Co2IO6 (P42nm, tetragonal)
functional: r2SCAN
ΔEf: -0.8 eV per atom